First-principles data

Co4ZrTiSi4 (P4/mmm), 1:1 superlattice
functional: revTPSS
theoretical bandgap: 0.00 eV

RbTlK2Cd2O4 (P4mm), 2 + 2 superlattice
functional: HSE
theoretical bandgap: 1.18 eV

NiSnSb2 (P3m1)
functional: GGA-PBEsol
theoretical bandgap: 0.00 eV

EuAgAs (P63/mmc)
functional: GGA-PBEsol
theoretical bandgap: 0.00 eV

VZnAl2 (I-4m2)
functional: HSE
theoretical bandgap: 0.00 eV

Cd4MgHgSe4Te2 (Pmm2), 1 + 1 superlattice
functional: r²SCAN
theoretical bandgap: 0.74 eV

WMoAsPBr2 (P3m1), 1 + 1 superlattice
functional: GW (G0W0@HSE06)
theoretical bandgap: 0.72 eV

BaSrAt4 (P-3m1), 1:1 superlattice
functional: HSE06+D3
theoretical bandgap: 3.80 eV

Ti2Ni3 (Cmcm)
functional: HSE
theoretical bandgap: 0.00 eV

Ag2AlFeCl6I2 (P1), 2:2 superlattice
functional: HSE
theoretical bandgap: 2.50 eV

chalcopyrite copper gallium telluride (I-42d)
functional: SCAN
theoretical bandgap: 0.51 eV
measured: band gap 1.23 eV (chalcopyrite)

Ti6SnPb (F4132), 2:2 superlattice
functional: HSE03
theoretical bandgap: 0.00 eV

antifluorite dimagnesium carbide
functional: evGW0@PBEsol
theoretical bandgap: 1.22 eV

LaYFe2C4 (P1), 2:2 superlattice
functional: HSE
theoretical bandgap: 0.00 eV

Zr8NiPtGa2 (P422)
functional: HSE
theoretical bandgap: 0.00 eV

MgCdScN (P2/c), 2:2 superlattice
functional: DFT-LDA
theoretical bandgap: 0.00 eV